{"compound": "(100)-oriented Fe₄YGe₂ surface", "space_group": "P4₂/mnm", "system": "d_slab = 10.7 Å", "method": "r²SCAN", "remark": "doubtful: it includes the strain energy of another functional's geometry", "γ_surf [J/m²]": 1.8}
{"compound": "Cu4In4Se5S3", "space_group": "Imm2", "method": "PBEsol", "E_form [eV/atom]": -0.4}
{"compound": "Pd2In3", "space_group": "P-3m1", "system": "(11-20) surface, 6.8 Å film", "method": "HSE06", "remark": "doubtful: it includes the strain energy of another functional's geometry", "γ_surf [J/m²]": 0.9}
{"compound": "Al₂RhRu", "space_group": "Fm-3m", "system": "neutral rhodium vacancy defect, 32 atoms/cell", "method": "PBEsol", "density of states within about 0.4 eV of the Fermi energy [states/eV per atom]": 0.394}
{"compound": "BiSbO4", "space_group": "I41/a", "method": "optB88-vdW", "theoretical energy band gap [eV]": 2.4}
{"compound": "AcHO₂", "space_group": "P2₁", "system": "actinium-site scandium, on 1 of 8 sublattice sites", "method": "PBEsol", "theoretical widest band gap in the vicinity of the Fermi level [eV]": 3.604, "theoretical energy separation between the highest filled and lowest empty states [eV]": 3.604}
{"compound": "InLaSe₂", "space_group": "Pmc2₁", "method": "HSE06", "cell parameter a [Å]": 4.390, "lattice constant b [Å]": 6.011, "c [Å]": 8.043, "crystallographic density Dx [g cm⁻³]": 6.443, "nearest-neighbor distance averaged over all atoms [Å]": 2.816, "average nearest-neighbor distance for indium atoms [Å]": 2.658}
{"compound": "(11-20)-oriented MnAgSe₂ surface", "space_group": "P-3m1", "system": "d_slab = 3.8 Å", "method": "r²SCAN+rVV10", "total magnetic moment per atom [μ_B/atom]": 1.0}
{"compound": "La4BBrCl4", "space_group": "C2/m", "system": "(010) surface, 8.2 Å film", "method": "r²SCAN", "work function φ [eV]": 2.2}
{"compound": "HfZr2Ru3", "space_group": "P-3m1", "method": "PBEsol", "remark": "without LO-TO splitting", "highest phonon wavenumber at q = 0 (without LO–TO splitting) [1/cm]": 217}
{"compound": "Nb₃Y₂C₄", "space_group": "C2/m", "method": "PET-OMAD-S (machine-learned potential)", "Debye temperature from elastic constants [K]": 528.0}
{"compound": "(010)-oriented InRbP surface", "space_group": "C2/m", "system": "d_slab = 8.3 Å", "method": "PBEsol", "theoretical smallest direct gap [eV]": 0.754}